Calculated properties

Compound & Symmetry & System & Functional & Remark & Ionization energy [eV] & measured \\
\hline
PdSeI2 & P-1 & (110) surface, 10.7 Å film & SCAN+rVV10 & - & 5.94 & - \\
SrScCuTe₃ (010) surface & P2₁/m & 4.2 Å thick layer & DFT-PBEsol & - & 5.23 & - \\
BeAg₂I₄ (101) surface & I4̄2m & 16.7 Å thick layer & DFT (LDA) & - & 6.26 & - \\
Sn₂O₃ & - & Bi dopant on a Sn site (6-fold site) in a sheet, on 1 of 12 sublattice sites & DFT-HSE06 & doubtful & 6.09 & - \\
MgInBr3 & Pnma & (010) surface, 7.8 Å film & DFT-PBEsol & - & 6.02 & - \\
GaS & C2/m & ultrathin sheet, layer count 3 & DFT (LDA) & - & 5.94 & GaS (P63/mmc): ionisation energy 6.5 eV \\
Zn₃S₂Te (101̄0) surface & P6₃mc & 6.8 Å thick layer & DFT-PBEsol & - & 4.61 & - \\
In₂Al₂PAs₃ (112̄0) surface & P3m1 & 10.3 Å thick layer & DFT-HSE06 & - & 5.53 & - \\
ThOHCl & R3̄m & ultrathin sheet, layer count 2 & TM & - & 7.79 & - \\
Cs₂SrZn₂Se₄ (110) surface & C2/m & 12.2 Å thick layer & HSE12s & - & 5.51 & - \\
ZrS₂Br₂ & - & ultrathin sheet & r2SCAN+D3(BJ) & - & 6.43 & - \\
CaGeO₃ perovskite (001) surface & Pnma & 7.9 Å thick layer & DFT (LDA) & - & 6.44 & - \\